First-principles data

Crystal, Case, Method, Remark, Result
"Cl-terminated Si(100)-(2×1), one Cl per surface dimer atom", "reaction Mo(PhEt)2 → Mo(PhEt)* + PhEt (Mo(PhEt)2 = bis(ethylbenzene)molybdenum), A = 1.18 nm², P = 10 Pa", transition-state theory on rev-vdW-DF2//r2SCAN+rVV10, "this method missed its lab check on sticking probabilities; a lower path may exist; a structure isn't fully relaxed; an electron probably moves on adsorption; from a constrained structure, not a true saddle; its electronic state is in doubt; with estimated vibrations", "common logarithm of the net per-site reaction rate in s⁻¹ at 150 °C, competition from other reactions ignored -18.6; common logarithm of the net per-site reaction rate in s⁻¹ at 250 °C, competition from other reactions ignored -15.7; common logarithm of the net per-site reaction rate in s⁻¹ at 350 °C, competition from other reactions ignored -13.6; common logarithm of the net per-site reaction rate in s⁻¹ at 450 °C, competition from other reactions ignored -12.1"
"hydroxylated monoclinic HfO2(-111), with 2.3 terminal OH and 2.3 bridging OH per nm²", "reaction MoOCl4 → MoOCl3* + Cl*, 1.31 nm² cell", HSE06-D3(BJ)//r2SCAN+rVV10, r2SCAN+rVV10 missed its lab check on barriers; a higher saddle may lie on the way; a lower path may exist; other bonds change too, ΔE_TS (vs. separated reactants) -2.30 eV
bare W(110), "reaction AlEt3 → AlEt2* + Et* (AlEt3 = triethylaluminium) at a full inhibitor layer of butanethiol (bound by BuSH → C4H9S* + ½ H2; 6.1 per nm²), 1.48 nm² cell, gas at 10 Pa", transition-state theory on r2SCAN+rVV10, "not checked against measurements; from a constrained structure, not a true saddle; the final products' energy is unknown; with estimated vibrations", "common logarithm of the net per-site reaction rate in s⁻¹ at 150 °C, competition from other reactions ignored -52.1; common logarithm of the net per-site reaction rate in s⁻¹ at 250 °C, competition from other reactions ignored -42.8; common logarithm of the net per-site reaction rate in s⁻¹ at 350 °C, competition from other reactions ignored -36.4"
amorphous Al2O3 with 7.2 OH/nm², "reaction O-H* + AsH3 → O-AsH2* + H2 (with that O pulled off the surface in the product's settled form, so that the unit has no bond to the surface), A = 1.11 nm², P = 10 Pa", transition-state theory on HSE06-D3(BJ)//r2SCAN+rVV10, r2SCAN+rVV10 missed its lab check on sticking probabilities; a lower path may exist; one patch of a glass that a learned potential made; the slab has a lower form, "activation energy for reaction out of the adsorbed state from the Arrhenius equation at 250 °C 1.92 eV; common logarithm of the forward reaction rate coefficient (per second, from the adsorbed state) at 250 °C -7.4; lg of the reactive collision probability at the surface at 250 °C -18.9"
"SiOCH, modeled as methylated amorphous SiO2 with 2.8 Si-CH3 and 1.4 OH per nm²", "bis(1-dimethylamino-2-propoxo)nickel adsorbed on a full inhibitor layer of (dimethylamino)trimethylsilane (bound by SiMe3(NMe2) + H* → SiC3H9* + C2H7N; 0.7 per nm²), supercell area of 1.45 nm²", transition-state theory on HSE06-D3(BJ)//r2SCAN+rVV10, not checked against measurements; one patch of a glass that a learned potential made; the slab may have a lower form; with estimated vibrations, Arrhenius E_des for intact molecular desorption at 250 °C 0.86 eV; log10 of the molecular desorption rate constant in s⁻¹ at 150 °C 8.7; log10 of the molecular desorption rate constant in s⁻¹ at 250 °C 10.7; log10 of the molecular desorption rate constant in s⁻¹ at 350 °C 12.0
uncovered cubic TaN(100) in a distorted form, "reaction HfCpCl3 → C5H4Cl3Hf* + H* (by C-H scission, on the surface's metal atoms; HfCpCl3 = trichloro(cyclopentadienyl)hafnium), supercell area of 1.54 nm²", r2SCAN+rVV10, the ideal slab's distortion is peculiar to this cell, atoms-in-molecules (AIM) charge of the reacting C atom at the transition state -0.49 e; atoms-in-molecules (AIM) charge of the reacting H atom at the transition state -0.11 e
clean Cu(111), "reaction [C7H7N]H* + Ru(EtCp)2 → [C7H7N]Ru(EtCp)* + EtCpH (Ru(EtCp)2 = bis(ethylcyclopentadienyl)ruthenium) at a full inhibitor layer of p-toluidine (bound by toluidine → C7H8N* + ½ H2; 4.0 per nm²), less one molecule per cell,, supercell area of 1.48 nm²", rev-vdW-DF2//r2SCAN+rVV10, not checked against measurements; a spectator ligand has slipped on or left its metal, reaction energy from the separated reactants to the adsorbed products 1.32 eV
clean Pt(111), "reaction Ru(EtCp)(NC4H4) → Ru(EtCp)* + NC4H4* (Ru(EtCp)(NC4H4) = (ethylcyclopentadienyl)(pyrrolyl)ruthenium), supercell area of 1.07 nm²", r2SCAN+rVV10, not checked against measurements; its electronic state is in doubt, "annealed-surface reaction energy, separated reactants to adsorbed products -2.99 eV"
clean TiN(100), "reaction MoCl5 → MoCl4* + Cl* at a full inhibitor layer of methanesulfonic acid (bound by MeSO3H → CH3SO3* + ½ H2; 5.6 per nm²), less one molecule per cell,, supercell area of 1.78 nm²", rev-vdW-DF2//r2SCAN+rVV10, "not checked against measurements; from a constrained structure, not a true saddle", "ΔE_TS (vs. separated reactants) -0.63 eV; increase in TS energy caused by the inhibitor, relative to the uninhibited surface, each at its best site 4.20 eV"
"bare NiSi(010), in the setting Pnma, whose b is the shortest axis", "reaction Hf(NEtMe)4 → Hf(NEtMe)3* + NEtMe* (with further changes of bonds; Hf(NEtMe)4 = tetrakis(ethylmethylamido)hafnium), 2.26 nm² cell", optB88-vdW//r2SCAN+rVV10, r2SCAN+rVV10 missed its lab check on barriers; other bonds change too; the saddle may be that of another motion; the slab has a lower form, transition-state energy relative to the adsorbed state 1.20 eV; ΔE_TS (vs. separated reactants) -1.31 eV
"amorphous MoO3, OH coverage 4.1 nm⁻² (native MoOx model)", "reaction [C5H4N]H* + Hf(NMe2)4 → [C5H4N]Hf(NMe2)3* + HNMe2 (Hf(NMe2)4 = tetrakis(dimethylamido)hafnium) at a full inhibitor layer of pyridine (bound by pyridine → C5H4N* + H*; 2.0 per nm²), supercell area of 1.46 nm²", r2SCAN+rVV10, not checked against measurements; a structure isn't fully relaxed; one patch of a glass that a learned potential made, reaction energy from the separated reactants to the adsorbed products -2.18 eV; reaction energy from the separated reactants to the separated products -1.46 eV
clean Ru(0001), "reaction HfCp(NMe2)3 → Hf(C5H5)(NMe2)2* + NMe2* (HfCp(NMe2)3 = (cyclopentadienyl)tris(dimethylamido)hafnium) at a full inhibitor layer of (dimethylamino)trimethylsilane (bound by SiMe3(NMe2) → SiC5H14N* + ½ H2; 1.9 per nm²), A = 1.57 nm², P = 10 Pa", transition-state theory on r2SCAN+rVV10, "not checked against measurements; from a constrained structure, not a true saddle; the inhibitors move aside, over an unknown barrier; with estimated vibrations", "common logarithm of the forward reaction rate coefficient (per second, from the adsorbed state) at 250 °C -11.8"
hydroxyl-covered hexagonal La2O3(0001) (OH coverage 10.0 nm⁻²), "reaction Ru(tmm)(CO)3 → Ru(tmm)(CO)2* + CO (Ru(tmm)(CO)3 = tricarbonyl(trimethylenemethane)ruthenium) at a full inhibitor layer of butanethiol (bound by BuSH + OH* → C4H9S* + H2O; 5.8 per nm²), A = 1.20 nm², P = 10 Pa", transition-state theory on HSE06-D3(BJ)//r2SCAN+rVV10, "not checked against measurements; from a constrained structure, not a true saddle; the final products' energy is unknown; the slab has a lower form; the surface has many forms, and lower ones may exist; with estimated vibrations", "common logarithm of the net per-site reaction rate in s⁻¹ at 150 °C, competition from other reactions ignored -96.7; common logarithm of the net per-site reaction rate in s⁻¹ at 250 °C, competition from other reactions ignored -78.5; common logarithm of the net per-site reaction rate in s⁻¹ at 350 °C, competition from other reactions ignored -66.1"
bare Co(0001), "reaction CoCp(CO)2 → Co(C5H5)(CO)* + CO* (CoCp(CO)2 = dicarbonyl(cyclopentadienyl)cobalt) at a full inhibitor layer of aniline (bound by aniline → C6H6N* + ½ H2; 2.0 per nm²), less one molecule per cell,, 1.47 nm² cell", optB88-vdW//r2SCAN+rVV10, not checked against measurements, reaction energy from the separated reactants to the adsorbed products -3.29 eV
"NH2/NH-terminated amorphous Si3N4 (4.3 NH2/nm², 4.3 NH/nm²)", "reaction N-H* + MoO2Cl2 → N-MoO2Cl* + HCl at a full inhibitor layer of octylphosphonic acid (bound by OctPO3H2 + NH2* → PC8H18O3* + NH3; 4.3 per nm²), less one molecule per cell,, supercell area of 1.16 nm²", r2SCAN+rVV10, not checked against measurements; its edge-sharing tetrahedra may be unusually reactive; one patch of a glass that a learned potential made; the reference layer relaxed to a lower form; the slab has a lower form, reaction energy from the separated reactants to the adsorbed products 0.18 eV
"OH-covered Cu2O(100) (5.6 bridging OH per nm²), a model for native Cu oxide", "bis(acetylacetonato)dioxomolybdenum adsorbed, supercell area of 1.43 nm²", rev-vdW-DF2//r2SCAN+rVV10, not checked against measurements; crowded by its periodic images, E_ads of the molecule (negative = bound) -1.15 eV
GaN(0001) with 3/4 ML OH and 1/4 ML H2O on the top-layer Ga atoms, "reaction O-H* + MoCl5 → O-MoCl4* + HCl, supercell area of 1.05 nm²", HSE06-D3(BJ)//r2SCAN+rVV10, "r2SCAN+rVV10 missed its lab check on barriers; a higher saddle may lie on the way; a lower, reacted state exists; includes a surface proton's move; other bonds change too; the polar slab has an unscreened field; the slab has a lower form", transition-state energy relative to the adsorbed state 1.22 eV
wurtzite CoO(0001) with 5.7 bridging OH per nm² (a model of cobalt's native oxide), "reaction C4H9S* → C4H8 + SH* at a full inhibitor layer of butanethiol (bound by BuSH + OH* → C4H9S* + H2O; 5.7 per nm²), 1.40 nm² cell", r2SCAN+rVV10, this method missed its lab check on layers' densities and losses; a lower path may exist; a structure isn't fully relaxed, barrier height 2.06 eV
hydroxylated rutile SnO2(110) (4.7 terminal and 4.7 bridging OH per nm²), "reaction O-H* + MoCl5 → O-MoCl4* + HCl, A = 1.29 nm², P = 10 Pa", transition-state theory on optB88-vdW//r2SCAN+rVV10, r2SCAN+rVV10 missed its lab check on sticking probabilities; includes a surface proton's move; other bonds change too; sensitive to the slab's thickness; the saddle may be that of another motion, "common logarithm of the net per-site reaction rate in s⁻¹ at 150 °C, competition from other reactions ignored 4.1; common logarithm of the net per-site reaction rate in s⁻¹ at 250 °C, competition from other reactions ignored 4.1; common logarithm of the net per-site reaction rate in s⁻¹ at 350 °C, competition from other reactions ignored 4.1; common logarithm of the net per-site reaction rate in s⁻¹ at 450 °C, competition from other reactions ignored 4.1"
bare Ir(111), "reaction MoO2Cl2 → MoO2Cl* + Cl* at a full inhibitor layer of butanethiol (bound by BuSH → C4H9S* + ½ H2; 5.7 per nm²), less one molecule per cell,, 1.59 nm² cell, gas at 10 Pa", transition-state theory on r2SCAN+rVV10, "not checked against measurements; from a constrained structure, not a true saddle; the top may be a constrained point on the way into the layer; with estimated vibrations", log10(k_−1/s⁻¹) for the reverse step at 400 °C 1.2
(110)-oriented Mo with a (2×1) superstructure of O in threefold hollows (one O per two surface Mo atoms), "reaction HfCp(NMe2)3 → C11H22HfN3* + H* (by C-H scission, on the surface's metal atoms; HfCp(NMe2)3 = (cyclopentadienyl)tris(dimethylamido)hafnium), supercell area of 1.12 nm²", RPBE//r2SCAN+rVV10, r2SCAN+rVV10 missed its lab check on barriers; a lower path may exist; other bonds change too, ΔE_TS (vs. separated reactants) 2.44 eV
Si0.5Ge0.5(100)-(2×1) with the dangling bond of each dimer atom saturated by one H, "reaction Si-H* + Ru(dmbd)(CO)3 → Si-Ru(CO)3(dmbd·H)* (Ru(dmbd)(CO)3 = tricarbonyl(2,3-dimethylbutadiene)ruthenium), supercell area of 1.22 nm²", HSE06-D3(BJ)//r2SCAN+rVV10, r2SCAN+rVV10 missed its lab check on barriers; one random arrangement of the alloy; the saddle may be that of another motion, transition-state energy relative to the adsorbed state 1.41 eV; ΔE_TS (vs. separated reactants) 0.70 eV